DFT results

Task: estimate the PBEsol result for the (11-20) TlAsTe2 surface (R3m) (6.2 Å film).
Answer: E_vac − E_CBM 4.19 eV

Q: What does AM05 give for gallium-site carbon in Ga2S2Te (I4_1md) (1 in 16) (remark: doubtful)?
A: The calculated largest spacing between adjacent energy levels near the Fermi level is 0.722 eV.

Q: What does vdW-DF-cx give for the (11-20) Zn3Cd2S2Te3 surface (R3m) (4.2 Å film) (remark: doubtful: it includes the strain energy of another functional's geometry)?
A: The surface energy is 0.36 J/m².

Q: What does LDA give for the (100) Ti2HfN2 surface (Immm) (9.3 Å film) (remark: doubtful: it includes the strain energy of another functional's geometry)?
A: The surface energy is 3.40 J/m².

Task: estimate the rev-vdW-DF2 result for the (001) AgPtSc surface (P4/nmm) (8.7 Å film).
Answer: electronic DOS in a window of about ±0.2 eV centered on the Fermi energy 0.657 states/eV per atom

Q: What does r²SCAN+SOC give for the (10-10) GaY6As2 surface (P-62m) (20.3 Å film)?
A: The workfunction is 2.96 eV.

Q: What does PBEsol give for the (100) surface of SrFeRhAs2 (I-4m2) (4.0 Å film) (remark: doubtful)?
A: The electronic DOS in a window of about ±0.2 eV centered on the Fermi energy is 0.791 states/eV per atom and the degree of spin polarisation around E_F is -27.59 %.

Task: estimate the PBEsol result for Sn2Ir2Mg (Pmmn).
Answer: electronic DOS in a window of about ±0.4 eV centered on the Fermi energy 0.409 states/eV per atom

Task: estimate the GLLB-SC result for Zn3Sr2Ba2F14 (P3).
Answer: calculated energy band gap 8.69 eV

Q: What does PBEsol give for the (010) Pt3Fe2 surface (Fdd2) (6.5 Å film)?
A: The workfunction is 4.85 eV.

Q: What does r2SCAN give for Zr substituting for U in UIr2 (Fd-3m) (1 in 8) (remark: doubtful: it includes the strain energy of another functional's geometry)?
A: The substitutional energy is -0.08 eV.

Q: What does r2SCAN give for In3Zn6YLa2Mg3 (F222)?
A: The electronic DOS in a window of about ±0.4 eV centered on the Fermi energy is 0.476 states/eV per atom and the mixing enthalpy with respect to F222 MgLaZn2In and F222 MgYZn2In is 2.880 meV/atom.

Q: What does PBEsol give for BiInAuNi3 (P3m1)?
A: The electronic DOS in a window of about ±0.4 eV centered on the Fermi energy is 0.567 states/eV per atom.

Task: estimate the HSE06 result for In substituting for Si in Cu2SiSSe2 (Cmc21) (1 in 6) (remark: doubtful: it includes the strain energy of another functional's geometry).
Answer: substitutional energy 0.45 eV

Q: What does AM05 give for palladium-site ruthenium in kotulskite (palladium monotelluride) (1 in 16) (remark: doubtful: it includes the strain energy of another functional's geometry)?
A: The substitutional energy is 0.90 eV.

Q: What does HSE06 give for a neutral Zr vacancy in ZrPd4Zn5 (P4/mmm) (40-atom cell, from the pure elements) (remark: doubtful: it includes the strain energy of another functional's geometry)?
A: The E_f is 2.13 eV.

Task: estimate the r²SCAN+D3(BJ) result for niobium-site aluminum in fergusonite lanthanum orthoniobate (1 in 4).
Answer: total spin magnetic moment of the cell 2 μB and maximum local spin moment 0.645 μB

Q: What does PET-MAD-S 1.6 (machine-learned potential) give for CaAg2ZnF8 (C2/m)?
A: The average volume per atom is 14.3 Å³/atom.

Q: What does r²SCAN+SOC give for Ca5Ag2Al (Fmmm)?
A: The electronic DOS in a window of about ±0.4 eV centered on the Fermi energy is 0.628 states/eV per atom.

Task: estimate the HSE06 result for the (010) NiHf2Si2 surface (C2/m) (5.8 Å film).
Answer: electronic DOS in a window of about ±0.2 eV centered on the Fermi energy 0.525 states/eV per atom

Q: What does PET-MAD-S 1.6 (machine-learned potential) give for NbTa3Li2Na2Te8 (Cm)?
A: The bulk modulus B_0 is 50 GPa.

Q: What does rev-vdW-DF2 give for a neutral silver vacancy defect in AuAgS2 (P2_1/c) (32-atom cell, from the pure elements) (remark: doubtful: it includes the strain energy of another functional's geometry)?
A: The E_f is 0.98 eV.

Task: estimate the HSE06 result for Mo4VGeSi2 (C2/c).
Answer: electronic DOS in a window of about ±0.4 eV centered on the Fermi energy 0.401 states/eV per atom

Q: What does PBEsol give for vanadium-site tantalum (site 3 of 5) in RuV11 (C2/m) (1 in 22)?
A: The lattice parameter a is 7.290 Å, the b lattice parameter is 12.57 Å, the unit-cell parameter c is 4.212 Å, the average bond length at the dopant site (8 nearest neighbors) is 2.631 Å and the relative change in mean atomic volume is 1.648 %.

Task: estimate the HSE12s+SOC result for the (001) surface of RbSbO2 (C2/c) (4.7 Å film).
Answer: calculated energy band gap 3.61 eV

Q: What does PBEsol give for Ga7Cu5Sc (C2)?
A: The electronic DOS in a window of about ±0.4 eV centered on the Fermi energy is 0.268 states/eV per atom.

Q: What does HSE06 give for the (101) NiGe4 surface (P4/nbm) (5.7 Å film) (remark: doubtful: it includes the strain energy of another functional's geometry)?
A: The surface energy is 0.65 J/m².

Q: What does HSE06 give for a neutral germanium vacancy defect (site 1 of 2) in TiHfGe2O8 (Cm) (36-atom cell)?
A: The calculated largest spacing between adjacent energy levels near the Fermi level is 2.274 eV, the calculated energy of the lowest unoccupied state relative to the highest occupied state is 2.274 eV, the total spin magnetic moment of the cell is 4 μB and the maximum local spin moment is 1.497 μB.

Q: What does r2SCAN give for Ga2TiHf3Si4 (Cm)?
A: The heat of formation is -0.57 eV atom⁻¹.

Q: What does HSE06 give for the (111) cubic cesium hexabromohafnate surface (12.4 Å film)?
A: The calculated energy band gap is 4.60 eV.

Q: What does r²SCAN+rVV10+SOC give for the (100) surface of MgZn2WN4 (I-42m) (9.4 Å film) (remark: doubtful: it includes the strain energy of another functional's geometry)?
A: The surface energy is 2.53 J/m².

Q: What does HSE06 give for the (100) NbCuK2Se4 surface (Fddd) (4.3 Å film) (remark: doubtful: a missing or small moment may come from starting with too little spin, or none)?
A: The workfunction is 3.57 eV.